DFT results

Crystal & Symmetry & Case & Method & Remark & Result \\
\hline
Sr2Pb2Bi2AsCl3 & Cm & - & LDA & doubtful: the cell and its end members may not have kept one structure & Sr₂Pb₂As₃Cl₃–Sr₂Pb₂Bi₃Cl₃ mixing energy (Cm endmembers as reference) 2.766 meV atom⁻¹ \\
Ga6 S1 Te5 & - & nanosheet & GGA-PBE & - & average nearest-neighbour interatomic distance 2.546 Å; thickness d from the bottommost to the topmost atom 5.133 Å; lattice parameter a 7.006 Å; S–neighbour distance averaged over the 3 closest atoms 2.411 Å; Te–neighbour distance averaged over the 3 closest atoms 2.696 Å \\